Simulation summary

Crystal	Symmetry	Case	Method	Result
NbNiGe	Pnma	-	r2SCAN+rVV10	formation energy from the elements -0.55 eV/atom
orthorhombic RbKAgP	Amm2	-	TPSSh	calculated widest gap in the density of states around EF 1.715 eV; calculated occupied-unoccupied gap 1.715 eV
monoclinic Pb₃Se₂Te	P2/m	neutral Se-site vacancy (V_Se) (site 3 of 3), 24-atom cell, from the pure elements	PET-MAD-S 1.6 (machine-learned potential)	E_form 2.46 eV
monoclinic WMo₂S₄Te₂	Cm	freestanding sheet, 1 layer	rev-vdW-DF2	conduction-band effective mass 0.54 m_0
orthorhombic Zr₂ZnN(100)	Cmcm	4.9 Å film	DFT-PBEsol	E_vac − EF 3.35 eV
hexagonal CsYbS₂	P6₃/mmc	-	DFT-PBEsol	electronic DOS in a window of about ±0.4 eV centered on the Fermi energy 3.128 states/eV per atom
Ti₂ZnN MAX phase	-	-	DFT (r2SCAN)	cell volume per atom 13.0 Å³/atom
UAs2	P4/nmm	(100) surface, 3.9 Å film	MACE-MPA-0 (machine-learned potential)	surface energy 1.02 J m-2